Calculated properties

formula	case	functional	remark	barrier to reach the tetragonal phase [meV per formula unit]
polar orthorhombic (Pca21) ZrO2 with Ca on 6.25% of the cation sites and compensating vacancies on 3.12% of the O sites	(001) film at +2% biaxial strain, one quasi-random Zr30Ca2O62 cell, uniform polarization reversal through the tetragonal structure	HSE06 on r2SCAN+rVV10 geometries	not checked against measurements; the polar phase is strongly distorted; the tetragonal structure is distorted; the reversed state isn't stable	4.2
polar orthorhombic (Pca21) ZrO2 with La on 12.5% of the cation sites and compensating vacancies on 3.12% of the O sites	(001) film at +2% biaxial strain, one quasi-random Zr28La4O62 cell, uniform polarization reversal through the tetragonal structure	HSE06 on r2SCAN+rVV10 geometries	not checked against measurements; the polar phase is strongly distorted; the tetragonal structure is distorted; the reversed state isn't stable	5.6